Computed values

With hybrid DFT (HSE06), we obtain for a $\mathrm{H_{i}}$-$\mathrm{Sn_{Ga}}$ pair in zinc blende GaAs [F$\bar{4}$3m] (charge +1, spin 1/2, about C3v symmetry) (remark: this charge is never the stable one) a net spin on all the As atoms of 0.40 electrons, a net spin on all the Ga atoms of 0.14 electrons, a net spin on all the H atoms of 0.14 electrons and a net spin on all the Sn atoms of 0.33 electrons.